Calculated properties

When an O atom (in C2H6AlO; bonded to H and Al, and to La of the surface; accepting 2 H bonds from O) of the adsorbed product of the step O-AlEt2* + H2O → O-AlEt(OH)* + C2H6 (earlier: AlEt3 monomer binds at O-H and loses Et as C2H6) on hydroxylated hexagonal La2O3(0001), with 10.0 OH per nm² (coverage 0.83 per nm²) is calculated with r²SCAN+rVV10 (remark: one of several forms of this termination; the surface is metastable, as it has a lower form; the product may have lower forms), the O–H bond length is 0.96 angstrom, the O–Al bond length is 1.79 angstrom, the distance from adsorbate O to the bonded surface La atom is 2.82 angstrom, the minimum H···A hydrogen-bond distance with this atom as acceptor A and O as donor is 2.04 angstrom and the perpendicular height above the outermost heavy atom of the adsorbate-free substrate is 1.0 angstrom.